crystal	space group	system	method	remark	result	lab value
(1 0 0) K2PtH4 surface	#136	11.1 Å film	hybrid DFT (HSE06)	-	calculated band gap 4.14 eV	-
Sc3Ir2Cu	#65	neutral missing Sc atom (v(Sc)) (14-fold site), 24-atom cell	r2SCAN+SOC	-	density of states within about 0.4 eV of the Fermi level 0.478 states/eV per atom	-
MgPd2Ga	#194	-	AM05	-	density of states within about 0.4 eV of the Fermi level 0.389 states/eV per atom	-
MnFe2Ni	#99	Al incorporated on the Ni sublattice (Al(Ni)), 1 in 9	BEEF-vdW	doubtful: the cells may be in different spin or electronic states, so their differences needn't come from the stated change	density of states within about 0.4 eV of the Fermi level 1.138 states/eV per atom; spin polarisation near the Fermi level -7.65 %; net spin moment of the cell 23.84 μB; largest spin moment on one atom 2.390 μB	-
Pt8In2P	#65	Ge incorporated on the In sublattice (Ge(In)), 1 in 6	r2SCAN+D3(BJ)-ATM	-	substitution energy 0.96 eV	-
RbSeS2	#1	-	DFT (PBEsol)	-	hole mass (harmonic mean over directions) 1.021 m_e; shear modulus (Hill average) 6.72 GPa; Young's modulus (Hill average) 17.36 GPa; Poisson's ratio (Hill average) 0.291; longitudinal speed of sound in a polycrystal 2.642 km/s; transverse speed of sound in a polycrystal 1.434 km/s	-
Mg3Ga	Fmmm	-	r2SCAN+D3(BJ)	-	density of states within about 0.4 eV of the Fermi level 0.362 states/eV per atom	-
AgAu3C4N4S4	#1	-	DFT (PBEsol)	-	hole mass (harmonic mean over directions) 0.867 m_e; energy of mixing from AgCNS and AuCNS in the C2/c structure 1.011 meV/atom	-
HfVS4	#164	Lu incorporated on the Hf sublattice (Lu(Hf)), 1 in 6	r2SCAN+D3(BJ)	doubtful	substitution energy 0.75 eV	-
TaSiC2	Cm	P substituting for C (site 5 of 8), 1 in 24	PET-OMAD-S (machine-learned potential)	-	substitution energy 0.81 eV	-
Ag3BiTe4	C2/m	S substituting for Te (next to 4 Ag and 2 Bi), 1 in 12	DFT (r2SCAN)	-	substitution energy -0.02 eV	-
Ca3Zn2Ge4	#12	-	hybrid DFT (HSE06)	doubtful: it includes the strain energy of another functional's geometry	formation energy -0.50 eV/atom	-
Sn4GeSi9	#8	neutral interstitial O atom (O(i)), 42-atom cell	hybrid DFT (HSE06)	doubtful: a reported test of magnetic order or of stability may not show what is said of it	density of states within about 0.4 eV of the Fermi level 0.088 states/eV per atom	-
CaScSe2	#129	neutral Sc-on-Se antisite (Sc(Se)) (next to 1 Ca and 5 Sc), 32-atom cell, from the pure elements	r2SCAN+SOC	doubtful: it includes the strain energy of another functional's geometry	formation energy 6.93 eV	-
ZnSiSbAs	#24	-	DFT (LDA)	-	mean electron effective mass 0.05 m_e	-
Pb2Sn3HgS6	#1	-	DFT (PBEsol)	-	lattice constant a 4.113 Å; lattice constant b 8.315 Å; lattice constant c 9.073 Å	-
Fe3Co5Pd2	#156	-	SOGGA	doubtful: it includes the strain energy of another functional's geometry	formation energy 0.14 eV/atom	-
Pd5Al3	P63/mcm	neutral Al vacancy, 32-atom cell	vdW-DF3-opt1	-	density of states within about 0.4 eV of the Fermi level 0.384 states/eV per atom	-
Zr2FeIn	P4/mmm	(110) surface, 4.4 Å film	PBEsol+DMFT	-	largest lasting moment of a d shell in the paramagnet 0.249 μB; largest instantaneous moment of a d shell 1.778 μB; mass enhancement of the quasiparticles 1.142	-
ZrWMoN2	#9	neutral interstitial B atom (B(i)), 30-atom cell	hybrid DFT (HSE06)	-	density of states within about 0.4 eV of the Fermi level 0.283 states/eV per atom	-
GeSi4C4Sn	#82	neutral missing Si atom (v(Si)), 40-atom cell	hybrid DFT (HSE06)	-	mean outward shift of the defect site's first shell of neighbours 0.027 Å; largest shift of a host atom 1.925 Å	-
La2PtAl3	#166	Pb incorporated on the Al sublattice (Pb(Al)), 1 in 12	hybrid DFT (HSE06)	-	density of states within about 0.4 eV of the Fermi level 0.474 states/eV per atom	-
zirconium orthogermanate (ZrGeO4)	#14	(0 1 0) facet, 7.0 Å film	WC	-	ionization energy 7.39 eV	-
InAl3Te4	#186	Si incorporated on the Al sublattice (Si(Al)) (site 2 of 3), 1 in 18	rVV10	doubtful	net spin moment of the cell 0.333 μB; largest spin moment on one atom 0.047 μB	-
HfTi4Mo3Si8	#25	-	DFT (PBEsol)	-	density of states within about 0.4 eV of the Fermi level 0.563 states/eV per atom	-
(11-20) Rb2NaIrCl6 surface	#164	14.0 Å film	hybrid DFT (HSE06)	-	calculated smallest direct gap 3.420 eV	-
Sr3IrO6	#14	neutral missing Sr atom (v(Sr)) (8-fold site), 40-atom cell, from the pure elements	r2SCAN+D3(BJ)-ATM	not the ground state; doubtful: it includes the strain energy of another functional's geometry	formation energy 7.66 eV	-
(10-10) ScGaAl2O6 surface	#164	8.2 Å film	hybrid DFT (HSE06)	-	ionization energy 7.22 eV	-
Fe2Pt	-	(001) slab, about 11 Å thick, with Cu for the outermost Fe	DFT (LDA)	-	net magnetic moment 1.53 μB/atom	-
(1 1 0) Fe3Al2B2 surface	#65	5.7 Å film	SevenNet-l3i5 (machine-learned potential)	-	surface energy 2.75 J/m2	-
Mg2In9Ga	#123	neutral interstitial Mg (Mg(i)), 24-atom cell, from the pure elements	mBEEF	doubtful: it includes the strain energy of another functional's geometry	formation energy -0.30 eV	-
cobalt metal (Co)	#225	(1 1 1) facet, 8.0 Å film	hybrid DFT (HSE06)	doubtful: it includes the strain energy of another functional's geometry	surface energy 2.32 J/m2	Co (Fm-3m): mean surface energy 1.95 J/m² (solid at melting point)